DFT results

| formula | space group | theory | result |
|---|---|---|---|
| Pd3Au2Sb2 | C2/m | r2SCAN | Pd 4d PDOS per atom integrated over occupied states 9.4; occupied Pd 4d band centre relative to EF -3.22 eV; Au 5d PDOS per atom integrated over occupied states 9.7; occupied Au 5d band centre relative to EF -4.42 eV; Sb 5s PDOS per atom integrated over occupied states 1.7; occupied Sb 5s band centre relative to EF -9.67 eV |
| AgWSbO6 | P-31c | r2SCAN | Ag 4d PDOS per atom integrated over occupied states 9.9; occupied Ag 4d band center relative to the valence band maximum -1.19 eV; W 5d PDOS per atom integrated over occupied states 3.0; occupied W 5d band center relative to the valence band maximum -5.56 eV; Sb 5s PDOS per atom integrated over occupied states 0.7; occupied Sb 5s band center relative to the valence band maximum -9.09 eV |
| KIn2AcI6 | R3 | r²SCAN+rVV10 | K 3p PDOS per atom integrated over occupied states 6.0; occupied K 3p band center relative to the valence band maximum -13.74 eV; In 5s PDOS per atom integrated over occupied states 2.0; occupied In 5s band center relative to the valence band maximum -2.77 eV; In 5p PDOS per atom integrated over occupied states 1.0; Ac 6d PDOS per atom integrated over occupied states 1.7 |
| C2H6ClN3OS | P21/c | r²SCAN+rVV10 | N 2p PDOS per atom integrated over occupied states 3.6; occupied N 2p band center relative to the valence band maximum -5.66 eV; S 3p PDOS per atom integrated over occupied states 3.8; occupied S 3p band center relative to the valence band maximum -3.78 eV; Cl 3p PDOS per atom integrated over occupied states 5.7; occupied Cl 3p band center relative to the valence band maximum -0.97 eV |
| C7H8N2S | P21/c | r²SCAN+rVV10 | S 3p PDOS per atom integrated over occupied states 3.7; occupied S 3p band center relative to the valence band maximum -3.72 eV |
| La5PdIn4 | P4/mmm | r2SCAN | In 5s PDOS per atom integrated over occupied states 1.2; occupied In 5s band centre relative to EF -5.28 eV; In 5p PDOS per atom integrated over occupied states 2.0; occupied In 5p band centre relative to EF -1.41 eV |
| Ti6IrPd5 | Immm | r2SCAN | Ti 3d PDOS per atom integrated over occupied states 2.8; occupied Ti 3d band centre relative to EF -1.93 eV; Ir 5d PDOS per atom integrated over occupied states 8.0; occupied Ir 5d band centre relative to EF -3.36 eV; Pd 4d PDOS per atom integrated over occupied states 9.2; occupied Pd 4d band centre relative to EF -3.88 eV |
| TbFeO3 | Pnma | r²SCAN+U | Tb 5d PDOS per atom integrated over occupied states 1.2; occupied Tb 5d band center relative to the valence band maximum -3.11 eV; Fe 3d PDOS per atom integrated over occupied states 5.7; occupied Fe 3d band center relative to the valence band maximum -5.45 eV; O 2p PDOS per atom integrated over occupied states 5.0; occupied O 2p band center relative to the valence band maximum -2.50 eV |